Simulation summary

Task: estimate the DFT (PBEsol) result for Co2Pd2Ni5 in No. 12 (remark: without LO-TO splitting).
Answer: top zone-centre optical mode 269 cm⁻¹

Task: estimate the rVV10 result for TiZrTaSe6 in No. 146 (remark: without LO-TO splitting).
Answer: top zone-centre optical mode 264 cm⁻¹

Q: What does MEAM (force field) give for Co4Ni in No. 12 (remark: without LO-TO splitting)?
A: The top zone-centre optical mode is 308 cm⁻¹.

Q: What does DFT (PBEsol) give for WFe5Al4 in No. 123 (remark: without LO-TO splitting)?
A: The top zone-centre optical mode is 358 cm⁻¹.

Task: estimate the bond-order (force field) result for Cd6Se5Te in No. 157 (remark: without LO-TO splitting).
Answer: top zone-centre optical mode 226 cm⁻¹

Q: What does EAM (force field) give for TaMo5 in P-3m1 (remark: without LO-TO splitting)?
A: The top zone-centre optical mode is 253 cm⁻¹.

Q: What does PET-OMat-S (machine-learned potential) give for Mg2Y3Au3Zn in Amm2 (remark: without LO-TO splitting)?
A: The top zone-centre optical mode is 246 cm⁻¹.

Task: estimate the DFT (PBEsol) result for IrCo5 in Cm (remark: without LO-TO splitting).
Answer: top zone-centre optical mode 308 cm⁻¹

Q: What does PET-OMat-S (machine-learned potential) give for Sc3Rh2 in No. 164 (remark: without LO-TO splitting)?
A: The top zone-centre optical mode is 224 cm⁻¹.

Q: What does MEAM (force field) give for Mn3Co in No. 139 (remark: without LO-TO splitting)?
A: The top zone-centre optical mode is 218 cm⁻¹.

Q: What does Stillinger-Weber (force field) give for ordered Cd0.25Hg0.25Zn0.5Te in No. 8 (remark: without LO-TO splitting)?
A: The top zone-centre optical mode is 264 cm⁻¹.

Task: estimate the DFT (PBEsol) result for Zr4TiIn5 in P4/mmm (remark: without LO-TO splitting).
Answer: top zone-centre optical mode 219 cm⁻¹

Task: estimate the PET-OMat-S+D3(BJ) (machine-learned potential) result for HfZr4Se10 in C2/m (remark: without LO-TO splitting).
Answer: top zone-centre optical mode 255 cm⁻¹

Task: estimate the PET-OMat-S (machine-learned potential) result for Hf5NbFe4 in No. 123 (remark: without LO-TO splitting).
Answer: top zone-centre optical mode 237 cm⁻¹

Task: estimate the DFT (PBEsol) result for Sr2Ga2Ge in C2/m (remark: without LO-TO splitting).
Answer: top zone-centre optical mode 265 cm⁻¹

Q: What does DFT (PBEsol) give for TaRuGe in No. 187 (remark: without LO-TO splitting)?
A: The top zone-centre optical mode is 278 cm⁻¹.

Q: What does PET-OMat-S (machine-learned potential) give for FeCo2Pt in No. 99 (remark: without LO-TO splitting)?
A: The top zone-centre optical mode is 247 cm⁻¹.

Task: estimate the rVV10 result for Ta2WS5Se in No. 8 (remark: without LO-TO splitting).
Answer: top zone-centre optical mode 377 cm⁻¹

Q: What does PET-OMat-S (machine-learned potential) give for TiTa4Nb5 in No. 123 (remark: without LO-TO splitting)?
A: The top zone-centre optical mode is 198 cm⁻¹.

Task: estimate the DFT (PBEsol) result for SrCuGaSi2 in No. 119 (remark: without LO-TO splitting).
Answer: top zone-centre optical mode 411 cm⁻¹

Task: estimate the EAM (force field) result for WCo5Pt6 in No. 65 (remark: without LO-TO splitting).
Answer: top zone-centre optical mode 233 cm⁻¹

Task: estimate the DFT (PBEsol) result for VGe2O6 in No. 15 (remark: without LO-TO splitting).
Answer: top zone-centre optical mode 922 cm⁻¹

Task: estimate the PET-OMAD-S (machine-learned potential) result for KLiTlSb in No. 160 (remark: without LO-TO splitting).
Answer: top zone-centre optical mode 353 cm⁻¹

Task: estimate the DFT (PBEsol) result for V5Al4 in No. 139 (remark: without LO-TO splitting).
Answer: top zone-centre optical mode 360 cm⁻¹